Simulation summary

Within DFT (LDA), tetragonal bismuthyl bromide (uniaxial strain ε = +0.75% along [100]) is found to have a CBM effective mass of 0.38 m_0.